DFT results

DFT (r2SCAN) run on potassium copper thorium sulfide (KCuThS3) (space group #63) finished: formation energy = -1.69 eV/atom
r2SCAN+rVV10 run on Cs5Na6Sc36In27Te74 (space group #146) finished: formation energy = -1.08 eV/atom
DFT (r2SCAN) run on scandium ruthenium silicide (Sc3Ru5Si) (space group #166) finished: formation energy = -0.54 eV/atom
r2SCANh run on Mg15BeSnSi15As24P8 (space group #1) finished: formation energy = -0.44 eV/atom
r2SCAN+rVV10 run on Sb20S3F54 (space group P1) finished: formation energy = -2.35 eV/atom
hybrid DFT (HSE06) run on Ca3MgGa6O12(O2) (space group #160) finished: formation energy = -2.22 eV/atom
DFT (r2SCAN) run on magnesium gallium oxide (Mg3Ga4O9) (space group #12) finished: formation energy = -2.43 eV/atom
DFT (r2SCAN) run on manganese silicide (Mn13Si3) (space group #99) finished: formation energy = -0.15 eV/atom